W2S3Se, sheet by HSE06@PBE → calculated band-gap energy 2.45 eV
tetragonal PbTiO3 [P4mm] by AM05 → calculated band-gap energy 1.73 eV
SnZn2SiO6 [R3] by HSE06@PBE → calculated band-gap energy 4.03 eV
PbSn3Cd4 [I-42m], with the lattice vectors of In4Sn3Pb by r2SCAN+SOC → calculated band-gap energy 0.00 eV
Ti2SrBaO6 [Pmm2] by LDA → calculated band-gap energy 1.77 eV [expt.: Ba0.5Sr0.5TiO3 (alloy, Pm-3m): optical gap 3.96 eV (film)]
ZrSi2O6 [C222], +2% uniaxial deformation along [100] by HSE06@PBE → calculated band-gap energy 6.73 eV
Al2InP3 [P3m1], +2.4% shear, axes [0001] and [1-100] by GW (G0W0 from LDA) → calculated band-gap energy 1.80 eV
NiCo3Fe4 [Pmm2] by PBE → calculated band-gap energy 0.00 eV